{"compound": "monoclinic HfO₂", "system": "substitutional molybdenum impurity at the hafnium site, total magnetic moment 2 μB for q = -2 and 1 μB for q = -3", "method": "hybrid DFT (HSE06)", "remark": "one charge is never the lowest (negative U); the host also self-traps holes; such energies were too low in their lab check", "vertical emission energy for radiative hole capture at charge state -3 [eV]": 4.27}